Calculated properties

Bi3SbSeTe5 [Pm] by HSE06+D3 -> onset of strong absorption (10 per μm) 1.443 eV, reflectance at 589 nm 58.59 %, refractive index at 589 nm 6.191, extinction coefficient at 589 nm 2.843, refractive index at 193 nm 0.956, extinction coefficient at 193 nm 1.354
rhombohedral Mg$_2$SbAsSe$_6$ [R3, no. 146] by r2SCAN+D3(BJ) -> onset of strong absorption (10 per μm) 1.878 eV, reflectance at 589 nm 34.45 %, refractive index at 589 nm 3.639, extinction coefficient at 589 nm 0.828, refractive index at 193 nm 2.242, extinction coefficient at 193 nm 1.893
monoclinic PtSiS$_3$ [C2/m, no. 12] by DFT-HSE06 -> onset of strong absorption (10 per μm) 3.475 eV, reflectance at 589 nm 21.22 %, refractive index at 589 nm 2.708, extinction coefficient at 589 nm 0.000, refractive index at 193 nm 2.591, extinction coefficient at 193 nm 1.272
MgBeZn2O4 [I-42m] by DFT-r2SCAN -> onset of strong absorption (10 per μm) 4.283 eV, reflectance at 589 nm 9.574 %, refractive index at 589 nm 1.896, extinction coefficient at 589 nm 0.000, refractive index at 193 nm 1.970, extinction coefficient at 193 nm 0.439